Within PBE, PdFe in Pm3̄m (remark: not the ground state; without LO-TO splitting) is found to have a highest zone-center phonon frequency of 178 cm⁻¹.
Within SevenNet-l3i5 (machine-learned potential), NbZrC₂ in P4/nmm is found to have a lowest optical phonon at the zone centre (negative if imaginary) of 109.1 cm⁻¹.
Cs₄PF in Pmn2₁ (biaxial ε∥ = +1.5%, (001) plane) was studied in PBEsol, where its longest distance from P to its first shell of neighbours equals 3.707 Å and its strain normal to the (001) plane equals -0.973 %.
Within PBE, FeNiB₂ in Amm2 (biaxial ε∥ = +1.2%, (001) plane) is found to have a lattice constant a of 3.031 Å, a lattice constant b of 2.949 Å, a lattice constant c of 7.284 Å, a density of 6.945 g/cm³, a mean distance to the nearest neighbour of 1.959 Å and a shortest distance from Fe to its first shell of neighbours of 2.100 Å.
Within PBE+D3, willemite-II silicon nitride (remark: doubtful: it includes the strain energy of another functional's geometry) is found to have an energy relative to the P63/m structure of 88.14 meV/atom.
ordered AlSe₀.₅S₀.₅ in P6̄m2 was studied in LDA, where its formation energy equals -0.85 eV per atom.
Within rev-vdW-DF2, graphite (carbon) in P6₃/mmc (biaxial ε∥ = -2.4%, (0001) plane) is found to have a strain normal to the (0001) plane of -0.508 %.
ordered Mg₀.₅Zn₀.₅O in R3̄m (in the MgMnO₂ lattice) was studied in PET-OMat-S (machine-learned potential), where its lowest optical phonon at the zone centre (negative if imaginary) equals 127.0 cm⁻¹.